Calculated properties

NV2 (space group P-31m), C_i defect, in equilibrium with CH4 and H2 at 1 bar each, compound phases excluded by RPBE on rescaled r2SCAN geometries (remark: not checked against measurements; the lowest interstitial has a host atom off its site, which may take a high barrier to reach; in the undisturbed crystal it would dissolve less, bind to vacancies more strongly and perhaps move faster) → log10 of the carbon solubility (atoms per host atom) at 100 °C -9.2, log10 of the carbon solubility (atoms per host atom) at 400 °C -2.8
Mo3Si (space group Pm-3n), interstitial C, under 1 bar each of CH4 and H2, if no compound forms by r2SCAN+rVV10 on rescaled r2SCAN geometries (remark: not checked against measurements) → log10 of the carbon solubility (atoms per host atom) at 100 °C -54.3, log10 of the carbon solubility (atoms per host atom) at 400 °C -27.5, log10 of the carbon solubility (atoms per host atom) at 800 °C -14.8